Simulation summary

compound & case & method & remark & bond length F-Hf [Å] & bond length F-B (to the adsorbate) [Å] \\
\hline
fluorinated monoclinic HfO2(-111), with 18.3 F per nm² & surface F atom (bonded to Hf, and to B of the adsorbate; 0.5 Å below the adsorbate-free surface's top heavy atom) beside intact adsorbed BF3, coverage 0.76 per nm² & r²SCAN+rVV10 & the surface is metastable, as it has a lower form; a bond of the surface opens & 2.07 & 1.57 \\